Computed values

Formula & Case & Method & Remark & Nuclear quadrupole coupling constant C_Q of ¹⁷O [MHz] \\
\hline
non-crystalline InGaZnO₄ & O atom (bonded to 1 In, 2 Ga and 1 Zn; 3.10 Å from the defect) at interstitial H (charge -1; as a hydroxyl; nearest metals Zn at 2.2 Å, Ga at 2.4 Å, Ga at 2.6 Å, In at 2.7 Å and Ga at 3.1 Å) & LAK on r²SCAN geometries & such values missed their lab check; a learned potential made the glass; the structure isn't a minimum in HSE06; metals trap two of the electrons, and in HSE06 such forms are almost never as stable as charge +1; includes a lasting rearrangement of the glass & -2.95 \\